Computed values

Within DFT-PBEsol, a V_S[0] center in Sr2Fe2OS2F2 (space group No. 139) (supercell size: 36 atoms) is found to have a DOS near EF (about ±0.4 eV) of 0.381 states/eV per atom, a spin polarization near EF of -48.79 % and a largest single-site spin moment (m_max) of 3.135 Bohr magnetons.
Ca6ZnAl (space group No. 12) was studied in DFT-HSE06, where its DOS near EF (about ±0.4 eV) equals 0.622 states/eV per atom.
Within DFT (LDA), inverse perovskite La3InN is found to have a DOS near EF (about ±0.4 eV) of 0.529 states/eV per atom.
ZrI2Cl (space group Ama2) was studied in HSE06+D3(BJ), where its DOS near EF (about ±0.4 eV) equals 0.175 states/eV per atom.
An Al_Ti[0] center (next to 6 Al, 4 Pd and 4 Ti) in Ti3Pd2Al2 (space group No. 166) (supercell size: 28 atoms) was studied in SOGGA, where its DOS near EF (about ±0.4 eV) equals 0.890 states/eV per atom, its spin polarization near EF equals 5.58 %, its total spin magnetic moment of the cell equals 7.705 Bohr magnetons and its largest single-site spin moment (m_max) equals 0.946 Bohr magnetons.
A Bi_S center in Sn3Ge2S2Se8 (space group No. 164) (1/6 substitution) was studied in rVV10, where its DOS near EF (about ±0.4 eV) equals 0.445 states/eV per atom.
Within vdW-DF3-opt1, Li substituting for Mg (next to 12 Mg) in Mg14CuBi (space group P-6m2) (1 in 28) is found to have a DOS near EF (about ±0.4 eV) of 0.418 states/eV per atom.
Ir2CuAl4 (space group R-3m) was studied in r2SCAN+SOC, where its DOS near EF (about ±0.4 eV) equals 0.255 states/eV per atom.